Calculated properties

| Formula | System | Functional | Remark | Alloy formation energy referenced to the corresponding InSe and GaSe sheets [meV/atom] |
|---|---|---|---|---|
| ordered In0.75Ga0.25Se | two-dimensional crystal | PBEsol | doubtful: the cell and its end members may not have kept one structure | 7.488 |
| GaIn5Se6 | two-dimensional crystal | SevenNet-l3i5 (machine-learned potential) | doubtful: the cell and its end members may not have kept one structure | 7.688 |
| ordered In0.375Ga0.625Se | two-dimensional crystal | PBE | doubtful: it includes the strain energy of another functional's geometry | 14.71 |